| Compound | Symmetry | Functional | Remark | Net moment [μB per atom] |
|---|---|---|---|---|
| AlWFe2 | Fm-3m | r2SCAN | - | 0.00 |
| BeSi16C13N2 | Pm | r2SCAN | - | 0.00 |
| Sb7O6F3 | R3m | r2SCAN+rVV10 | - | 0.00 |
| Tc3Zr4BaSb | P4/nmm | r2SCAN | - | 0.00 |
| Zr2CO | R-3m | r2SCAN | - | 0.00 |
| Ag3Mg2La3LiAs6 | P31m | r2SCAN | - | 0.00 |
| ordered inverse spinel zinc orthostannate | P4122 | r2SCAN | - | 0.00 |
| In2ZrSiTe | P4/nmm | r2SCAN+rVV10 | - | 0.00 |
| Ag4HgGe2S7 | Cc | r2SCAN | - | 0.00 |
| CuTi3C2 MAX phase | - | PBEsol | - | 0.00 |
| Ba2La8Al2BiO3Te | Cmmm | r2SCAN+rVV10 | - | 0.00 |
| BiAg2F5 | Pnma | HSE06 | - | 0.00 |
| NiSnO3 | R3c | r2SCAN+U | - | 0.00 |
| U2GeSe | C2/c | r2SCAN+D4 | - | 0.00 |
| Pd4Mg | I4/m | r2SCAN | - | 0.00 |
| Na2SiO3 | Cmc21 | HSE06 | - | 0.00 |
| TiBi2TeO8 | P-1 | r2SCAN | - | 0.00 |
| α-NiMoO4 | C2/m | r2SCAN+rVV10 | - | 0.00 |
| Y13BaRb12SbS25 | R3 | r2SCAN | - | 0.00 |
| AlIn2As3 | Cmc21 | r2SCAN+rVV10 | - | 0.00 |
| Nb2SiS4F3 | R3m | vdW-DF3-opt2 | - | 0.00 |
| Ca8Ni15SiO40 | Pm | r2SCAN+U | the magnetic order is undecided | 0.03 |
| Al2GaSc3ZnO10 | P2/m | r2SCAN | - | 0.00 |
| CdCaGe2N4 | I-4 | r2SCAN | - | 0.00 |